compound  case  method  remark  IR intensity per cell with the field normal to the surface [km/mol]
low-cristobalite SiO2(101) (single-silanol coverage: 4.9 nm⁻²)  band of the O-H stretch of OH bonded to Hf (the lower in wavenumber of 2 such; one mode per cell) at the reacting site after the step Hf-O-H* + SiH3(NiPr2) → Hf-O-SiH3* + HNiPr2 (earlier: HfCl4 binds at O-H and loses Cl as HCl, then H2O replaces the grafted group's Cl with OH, releasing HCl (three times)), A_cell = 1.6 nm²  rev-vdW-DF2  not checked against measurements; the product may have lower forms  15